crystal	symmetry	theory	remark	result
As2BaO11V2	R-3m, No. 166	r²SCAN+D3(BJ)	without LO-TO splitting	highest optical phonon frequency at Γ 996 cm^-1
HfIr2TiY	F222, No. 22	HISS	-	calculated bandgap 0.0 eV